DFT results

| formula | symmetry | system | functional | result |
|---|---|---|---|---|
| Ta7Nb3Ir3Pt7 | Pmm2 | - | GGA-PBE | formation energy -0.61 eV per atom |
| CsNiCl3 | P63/mmc | - | r²SCAN+rVV10 | formation energy -1.69 eV per atom |
| scheelite-type KLaMo2O8 | I-4 | - | r²SCAN | bulk modulus 73 GPa |
| BaTe2O6 | Cmcm | - | r²SCAN | computed least direct gap 2.93 eV |
| rhodium orthovanadate | Cmmm | - | r²SCAN | density 6.01 g/cm³; energy above competing phases 55 meV/atom; cohesive energy 5.38 eV/atom; states at Fermi level 0.39 per eV per atom |
| V4C2N | C2/m | spin-paired calculation | r²SCAN | volume 9.8 Å³ per atom |
| ThNiBN | P4/nmm | - | r²SCAN | formation energy -1.10 eV per atom |
| Mn2BiSb | P-3m1 | - | r²SCAN+rVV10 | density 8.18 g/cm³; energy above competing phases 5 meV/atom; cohesive energy 3.21 eV/atom; states at Fermi level 0.40 per eV per atom |